Crystal & Space group & Case & Method & Result \\
\hline
CoPt5 & P4/mmm & - & BEEF-vdW & calculated energy gap 0.0 eV \\
Ag2O3 & Fdd2 & +3.38% shear strain between [010] and [001] & DFT-PBEsol & calculated direct band gap 0.584 eV \\